DFT results

TmZn12 (I4/mmm) by r2SCAN => states at the Fermi level 0.18 per eV per atom
Zr8C4O (P-4m2) by r2SCAN => states at the Fermi level 0.42 per eV per atom
hafnium diarsenide (HfAs2) (I4/mcm) by r2SCAN => states at the Fermi level 0.14 per eV per atom
La2AgAl2 (C2/m) by r2SCAN => states at the Fermi level 0.56 per eV per atom
La3Co7Al2 (R-3m) by r2SCAN => states at the Fermi level 0.54 per eV per atom
Ti4Co4Ge7 (I4/mmm) by r2SCAN => states at the Fermi level 0.56 per eV per atom
Pt3Cu2Zn4 (C2/m) by r2SCAN => states at the Fermi level 0.29 per eV per atom
Ag5Se2F (Cm) by r2SCAN => states at the Fermi level 0.17 per eV per atom
Mo2Pd9Cu (P4/mmm) by r2SCAN => states at the Fermi level 0.53 per eV per atom
V3Mn2 (P4/mmm) by r2SCAN => states at the Fermi level 0.56 per eV per atom
Cu3SbSe4 (I-42m) by r2SCAN => states at the Fermi level 0.24 per eV per atom
MgPd2Al (P4/mmm) by r2SCAN => states at the Fermi level 0.37 per eV per atom
Ba3Pt4As4 (Immm) by r2SCAN => states at the Fermi level 0.36 per eV per atom
Zr12In3Al (P4/mmm) by r2SCAN => states at the Fermi level 0.70 per eV per atom
Sr3Rh2Bi4 (C2/m) by r2SCAN+rVV10 => states at the Fermi level 0.42 per eV per atom
Ca2InGa6 (P-3m1) by r2SCAN => states at the Fermi level 0.33 per eV per atom
V5Mo4Co (P4/mmm) by r2SCAN => states at the Fermi level 0.77 per eV per atom
Ca2In5Sn5 (P-1) by r2SCAN => states at the Fermi level 0.44 per eV per atom
Co2PdNb4Se12 (C2/m) by r2SCAN+rVV10 => states at the Fermi level 0.10 per eV per atom
Ti5Rh6Au (Immm) by r2SCAN => states at the Fermi level 0.68 per eV per atom
LaB2C (Pbam) by r2SCAN => states at the Fermi level 0.20 per eV per atom
Zr2Ni2Sn (P4/mbm) by r2SCAN => states at the Fermi level 0.46 per eV per atom
ZrFeZn4 (F-43m) by r2SCAN => states at the Fermi level 0.38 per eV per atom
ordered BaMg0.5Zn0.5 (Fm-3m) by r2SCAN => states at the Fermi level 0.73 per eV per atom
ZrFeCoGe2 (I-4m2) by r2SCAN => states at the Fermi level 0.42 per eV per atom
AgNb3VS8 (R3m) by r2SCAN+rVV10 => states at the Fermi level 0.36 per eV per atom
Y4InTe3 (Cmmm) by r2SCAN+rVV10 => states at the Fermi level 0.39 per eV per atom
Ba3Pd3Ga (C2/m) by r2SCAN => states at the Fermi level 0.42 per eV per atom
La8RhSb2 (C2/m) by r2SCAN => states at the Fermi level 0.75 per eV per atom
ZrTi2PdO (I4/mcm) by r2SCAN => states at the Fermi level 0.59 per eV per atom
Ca2PdGa3 (Fmmm) by r2SCAN => states at the Fermi level 0.45 per eV per atom
Sr2CoScO6 (C2/m) by r2SCAN+U => states at the Fermi level 0.28 per eV per atom